Within r²SCAN+rVV10, HfNCl [R-3m] is found to have a N NQCC (absolute value) of 0.331 MHz, a highest ν$_{NQR}$(N) of 0.248 MHz, a V$_{zz}$ at the Cl nucleus of 1.16 ×10²¹ V/m², an asymmetry parameter of the electric field gradient at Cl of 0.00, a Cl NQCC (absolute value) of 2.30 MHz and a highest ν$_{NQR}$(Cl) of 1.15 MHz.

C$_{8}$H$_{12}$MgN$_{2}$O$_{8}$ [P2$_{1}$/c] was studied in r²SCAN+rVV10, where its Mg NQCC (absolute value) equals 2.48 MHz and its highest ν$_{NQR}$(Mg) equals 0.682 MHz.

Ti$_{3}$NbMn$_{2}$ [P4/mmm] was studied in r2SCAN, where its Mn NQCC (absolute value) equals 9.98 MHz and its highest ν$_{NQR}$(Mn) equals 2.99 MHz.

Within r2SCAN, MgGa8Al2 [P-1] is found to have an Al NQCC (absolute value) of 1.94 MHz and a highest ν$_{NQR}$(Al) of 0.579 MHz.

Within r2SCAN, Ba$_{2}$HfP$_{2}$N$_{6}$ [R-3m] is found to have a Hf NQCC (absolute value) of 247 MHz, a highest ν$_{NQR}$(Hf) of 52.9 MHz, a V$_{zz}$ at the P nucleus of 10.0 ×10²¹ V/m², an asymmetry parameter of the electric field gradient at P of 0.00, a V$_{zz}$ at the N nucleus of -4.04 ×10²¹ V/m² and an asymmetry parameter of the electric field gradient at N of 0.25.

PdCu$_{4}$Ge [C2/m] was studied in r2SCAN, where its Ge NQCC (absolute value) equals 14.6 MHz and its highest ν$_{NQR}$(Ge) equals 2.24 MHz.

Within r2SCAN, NbCrAlC [P6$_{3}$mc] is found to have a Cr NQCC (absolute value) of 6.20 MHz, a highest ν$_{NQR}$(Cr) of 3.18 MHz, a V$_{zz}$ at the Al nucleus of -3.91 ×10²¹ V/m², an asymmetry parameter of the electric field gradient at Al of 0.04, an Al NQCC (absolute value) of 13.8 MHz and a highest ν$_{NQR}$(Al) of 4.15 MHz.

Within r2SCAN, CoPd$_{2}$Au [P4/mmm] is found to have a Pd NQCC (absolute value) of 29.0 MHz and a highest ν$_{NQR}$(Pd) of 8.70 MHz.

Within r²SCAN+rVV10, CuHg$_{2}$GaTe$_{4}$ [I-4] is found to have a Ga NQCC (absolute value) of 2.17 MHz, a highest ν$_{NQR}$(Ga) of 1.09 MHz, a V$_{zz}$ at the Te nucleus of -17.3 ×10²¹ V/m² and an asymmetry parameter of the electric field gradient at Te of 0.97.

Cs$_{4}$HI$_{2}$Br [P2/m] was studied in r²SCAN+rVV10, where its Br NQCC (absolute value) equals 10.1 MHz and its highest ν$_{NQR}$(Br) equals 5.26 MHz.

Within r2SCAN, Ca$_{2}$Cu$_{4}$Zn$_{3}$Al [P-4m2] is found to have an Al NQCC (absolute value) of 4.73 MHz and a highest ν$_{NQR}$(Al) of 1.42 MHz.

Within r2SCAN, LaNi$_{2}$GaGe [P4/nmm] is found to have a Ga NQCC (absolute value) of 12.3 MHz, a highest ν$_{NQR}$(Ga) of 6.13 MHz, a V$_{zz}$ at the Ge nucleus of 0.54 ×10²¹ V/m², an asymmetry parameter of the electric field gradient at Ge of 0.00, a Ge NQCC (absolute value) of 2.54 MHz and a highest ν$_{NQR}$(Ge) of 0.424 MHz.